Simulation summary

bare Rh(111), surface Rh atom (bonded to 9 Rh, and to Cl and W of the adsorbate; 0.1 Å above the adsorbate-free surface's top heavy atom; one of 2 alike) beside the adsorbed product of the step WCl4* → WCl3* + Cl* (earlier: WCl5 dissociates at its bond to Cl), coverage 1.01 per nm² | RPBE ΔSCF on r2SCAN+rVV10 geometries (remark: its lab check passed, but had no case like this; the product may have lower forms) | BE(Rh 3d5/2) relative to the Fermi edge with single-line experimental calibration 306.79 eV | Rh 3d5/2 CLS relative to the substrate component -0.43 eV